r2SCAN with half a core hole predicts that the mean spectrum of 8 random O atoms in amorphous InGaZnO_x (In/Ga/Zn molar ratio 1/4/1) (pristine, quenched model 4, 1 eV broadening, energies calibrated against the measured ZnO peak) (remark: not checked against measurements; a learned potential made the glass) has a peak cross-section of the O K-edge absorption (1st of 2 peaks) of 0.97 Mb and a peak cross-section of the O K-edge absorption (2nd of 2 peaks) of 0.95 Mb.
r2SCAN with half a core hole predicts that an O atom (neighbours Zn at 1.87 Å (which has 4 O), Ga at 1.87 Å (3 O), Zn at 1.91 Å (4 O); 2.42 Å from the defect) at an O vacancy (charge 0; the missing O was bonded to 1 Ga and 3 Zn; nearest metals Ga at 1.5 Å, Zn at 1.6 Å, Zn at 2.7 Å, Zn at 2.8 Å and Zn at 3.1 Å) in amorphous Ga-Zn oxide (Ga:Zn = 1:5) (1 eV broadening, energy scale calibrated to ZnO's measured peak) (remark: not checked against measurements; a learned potential made the glass) has a peak cross-section of the O K-edge absorption (1st of 3 peaks) of 1.14 Mb, a peak cross-section of the O K-edge absorption (2nd of 3 peaks) of 0.92 Mb and a peak cross-section of the O K-edge absorption (3rd of 3 peaks) of 0.68 Mb.
r2SCAN with half a core hole predicts that an O atom (neighbours Ga at 1.83 Å (which has 4 O), Ga at 1.84 Å (5 O), Zn at 2.02 Å (4 O)) in a-Ga-Zn-O (cation ratio Ga:Zn = 2:1) (pristine, quenched model 4, 1 eV broadening, energies calibrated against the measured ZnO peak) (remark: not checked against measurements; a learned potential made the glass) has a peak cross-section of the O K-edge absorption (1st of 2 peaks) of 1.32 Mb and a peak cross-section of the O K-edge absorption (2nd of 2 peaks) of 0.43 Mb.
LAK with a full core hole on r2SCAN geometries gives an O atom (neighbours Ga at 1.86 Å (which has 4 O), In at 2.11 Å (5 O), In at 2.29 Å (6 O), In at 2.39 Å (7 O)) in a-In-Ga-O (cation ratio In:Ga = 2:1) (pristine, quenched model 8, 1 eV broadening, energies calibrated against the measured ZnO peak) (remark: not checked against measurements; a learned potential made the glass) a peak cross-section of the O K-edge absorption (1st of 4 peaks) of 1.08 Mb, a peak cross-section of the O K-edge absorption (2nd of 4 peaks) of 0.58 Mb, a peak cross-section of the O K-edge absorption (3rd of 4 peaks) of 0.71 Mb and a peak cross-section of the O K-edge absorption (4th of 4 peaks) of 0.47 Mb.
LAK with a full core hole on r2SCAN geometries predicts that an O atom (neighbours Zn at 1.97 Å (which has 4 O), Zn at 1.99 Å (4 O), Zn at 2.09 Å (4 O), In at 2.16 Å (5 O)) in a-In-Zn-O (cation ratio In:Zn = 1:2) (pristine, quenched model 4, 1 eV broadening, energies calibrated against the measured ZnO peak) (remark: not checked against measurements; a learned potential made the glass) has a peak cross-section of the O K-edge absorption (1st of 2 peaks) of 0.86 Mb and a peak cross-section of the O K-edge absorption (2nd of 2 peaks) of 0.85 Mb.
r2SCAN with half a core hole predicts that an O atom (of a hydroxyl; neighbours Zn at 1.97 Å (which has 4 O), Zn at 2.01 Å (5 O), Zn at 2.05 Å (4 O); H at 0.980 Å; 0.98 Å from the defect) at interstitial H (charge +1; as a hydroxyl; nearest metals Zn at 2.3 Å, Zn at 2.4 Å, Ga at 2.5 Å, Zn at 2.5 Å and Zn at 2.6 Å) in a-Ga-Zn-O (cation ratio Ga:Zn = 1:2) (1 eV broadening applied, energy calibrant: measured ZnO peak) (remark: not checked against measurements; a learned potential made the glass) has a peak cross-section of the O K-edge absorption (1st of 2 peaks) of 1.54 Mb and a peak cross-section of the O K-edge absorption (2nd of 2 peaks) of 0.68 Mb.
LAK with a full core hole on r2SCAN geometries predicts that an O atom (neighbours Ga at 1.84 Å (which has 4 O), Ga at 1.87 Å (4 O), In at 2.15 Å (5 O)) in amorphous InGaZnO_x (In/Ga/Zn molar ratio 1/3/2) (pristine, quenched model 6, 1 eV broadening, energies calibrated against the measured ZnO peak) (remark: not checked against measurements; a learned potential made the glass) has a peak cross-section of the O K-edge absorption (1st of 2 peaks) of 1.17 Mb and a peak cross-section of the O K-edge absorption (2nd of 2 peaks) of 1.02 Mb.
LAK with a full core hole on r2SCAN geometries predicts that an O atom (neighbours Ga at 1.88 Å (which has 4 O), Ga at 2.00 Å (6 O), In at 2.27 Å (6 O), In at 2.43 Å (6 O)) in a-In-Ga-O (cation ratio In:Ga = 1:1) (pristine, quenched model 6, 1 eV broadening, energies calibrated against the measured ZnO peak) (remark: not checked against measurements; a learned potential made the glass) has a peak cross-section of the O K-edge absorption (1st of 2 peaks) of 1.01 Mb and a peak cross-section of the O K-edge absorption (2nd of 2 peaks) of 0.88 Mb.
r2SCAN with a full core hole predicts that the mean spectrum of 8 random O atoms in amorphous InGaZnO_x (In/Ga/Zn molar ratio 1/1/2) (pristine, quenched model 7, 1 eV broadening, energies calibrated against the measured ZnO peak) (remark: not checked against measurements; a learned potential made the glass) has a peak cross-section of the O K-edge absorption (1st of 2 peaks) of 1.01 Mb and a peak cross-section of the O K-edge absorption (2nd of 2 peaks) of 0.83 Mb.
LAK with a full core hole on r2SCAN geometries gives an O atom (neighbours Ga at 1.85 Å (which has 4 O), Ga at 1.96 Å (5 O), Zn at 2.01 Å (4 O), Ga at 2.18 Å (5 O)) in a-Ga-Zn-O (cation ratio Ga:Zn = 1:1) (pristine, quenched model 5, 1 eV broadening, energies calibrated against the measured ZnO peak) (remark: not checked against measurements; a learned potential made the glass) a peak cross-section of the O K-edge absorption (1st of 2 peaks) of 1.01 Mb and a peak cross-section of the O K-edge absorption (2nd of 2 peaks) of 1.00 Mb.
LAK with a full core hole on r2SCAN geometries gives an O atom (neighbours Ga at 1.79 Å (which has 4 O), Ga at 1.85 Å (5 O), Zn at 1.98 Å (4 O)) in low-density amorphous InGaZnO4 (5.53 g/cm³) (pristine, quenched model 8, 1 eV broadening, energies calibrated against the measured ZnO peak) (remark: not checked against measurements; a learned potential made the glass) a peak cross-section of the O K-edge absorption (1st of 4 peaks) of 1.01 Mb, a peak cross-section of the O K-edge absorption (2nd of 4 peaks) of 1.00 Mb, a peak cross-section of the O K-edge absorption (3rd of 4 peaks) of 0.99 Mb and a peak cross-section of the O K-edge absorption (4th of 4 peaks) of 0.44 Mb.
r2SCAN with half a core hole predicts that an O atom (neighbours Zn at 1.86 Å (which has 3 O), Zn at 1.95 Å (4 O), Zn at 2.02 Å (4 O), Zn at 2.12 Å (5 O); 2.69 Å from the defect) at an O vacancy (charge +2; the missing O was bonded to 1 In and 3 Zn; nearest metals Zn at 2.2 Å, Zn at 2.4 Å, Zn at 2.4 Å, In at 2.6 Å and Zn at 3.1 Å) in a-In-Zn-O (cation ratio In:Zn = 1:3) (1 eV broadening applied, energy calibrant: measured ZnO peak) (remark: not checked against measurements; a learned potential made the glass) has a peak cross-section of the O K-edge absorption (1st of 5 peaks) of 1.01 Mb, a peak cross-section of the O K-edge absorption (2nd of 5 peaks) of 0.78 Mb, a peak cross-section of the O K-edge absorption (3rd of 5 peaks) of 0.57 Mb, a peak cross-section of the O K-edge absorption (4th of 5 peaks) of 0.74 Mb and a peak cross-section of the O K-edge absorption (5th of 5 peaks) of 0.69 Mb.
LAK with a full core hole on r2SCAN geometries gives an O atom (neighbours Ga at 1.85 Å (which has 4 O), Ga at 1.92 Å (4 O), Ga at 1.99 Å (4 O); 2.22 Å from the defect) at an O vacancy (charge +2; the missing O was bonded to 4 Ga; nearest metals Ga at 1.9 Å, Ga at 2.1 Å, Ga at 2.2 Å, Ga at 2.4 Å and Ga at 3.6 Å) in amorphous Ga-Zn oxide (Ga:Zn = 5:1) (1 eV broadening, energy scale calibrated to ZnO's measured peak) (remark: not checked against measurements; a learned potential made the glass) a peak cross-section of the O K-edge absorption (1st of 2 peaks) of 1.38 Mb and a peak cross-section of the O K-edge absorption (2nd of 2 peaks) of 0.80 Mb.
LAK with a full core hole on r2SCAN geometries gives the mean spectrum of 8 random O atoms in a-In-Zn-O (cation ratio In:Zn = 2:1) (pristine, quenched model 3, 1 eV broadening, energies calibrated against the measured ZnO peak) (remark: not checked against measurements; a learned potential made the glass) a peak cross-section of the O K-edge absorption (the only peak) of 0.94 Mb.
r2SCAN with a full core hole gives an O atom (of a hydroxyl; neighbours Zn at 1.99 Å (which has 4 O), Zn at 2.00 Å (4 O), Zn at 2.08 Å (4 O); H at 0.977 Å; 0.98 Å from the defect) at interstitial H (charge +1; as a hydroxyl; nearest metals Zn at 2.5 Å, Zn at 2.5 Å, Zn at 2.5 Å, Zn at 2.6 Å and Zn at 2.7 Å) in a-In-Zn-O (cation ratio In:Zn = 1:5) (1 eV broadening applied, energy calibrant: measured ZnO peak) (remark: not checked against measurements; a learned potential made the glass) a peak cross-section of the O K-edge absorption (1st of 4 peaks) of 1.14 Mb, a peak cross-section of the O K-edge absorption (2nd of 4 peaks) of 1.18 Mb, a peak cross-section of the O K-edge absorption (3rd of 4 peaks) of 0.51 Mb and a peak cross-section of the O K-edge absorption (4th of 4 peaks) of 0.37 Mb.
LAK with a full core hole on r2SCAN geometries predicts that an O atom (neighbours In at 2.04 Å (which has 5 O), In at 2.12 Å (5 O), In at 2.27 Å (6 O); 3.03 Å from the defect) at an O vacancy (charge +2; the missing O was bonded to 4 In; nearest metals In at 2.6 Å, In at 2.7 Å, In at 2.7 Å, In at 2.8 Å and Zn at 3.4 Å) in a-In-Zn-O (cation ratio In:Zn = 1:1) (1 eV broadening applied, energy calibrant: measured ZnO peak) (remark: not checked against measurements; a learned potential made the glass; includes a lasting rearrangement of the glass) has a peak cross-section of the O K-edge absorption (1st of 3 peaks) of 0.89 Mb, a peak cross-section of the O K-edge absorption (2nd of 3 peaks) of 0.62 Mb and a peak cross-section of the O K-edge absorption (3rd of 3 peaks) of 0.62 Mb.